Calculated properties

clean a-InGaZnO<sub>4</sub> slab, surface Zn atom (bonded to 3 O, and to Cl of the adsorbate; 1.7 Å below the adsorbate-free surface's top heavy atom) beside reacted SiHCl3 (split into Cl2HSi (on O and Zn) and Cl (on Ga)), coverage = 0.86/nm2 / r2SCAN on r2SCAN+rVV10 geometries (remark: one small patch, and a learned potential made the glass; other products may be lower) / Bader atomic charge q(Zn) in the electronic ground state: 1.28 e / Bader charge of Zn with the core hole (hole charge included): 1.87 e
wurtzite ZnO, H-Mg pair (H<sub>i</sub>–Mg<sub>Zn</sub>), charge +1, atom: Zn with 4 O at 1.90 to 2.26 Å and 3 Zn at 2.73 to 2.74 Å, 2.1 Å from the defect / r²SCAN / ground-state q<sub>Bader</sub>(Zn): 1.22 e / change in Zn Bader charge relative to the perfect crystal: -0.05 e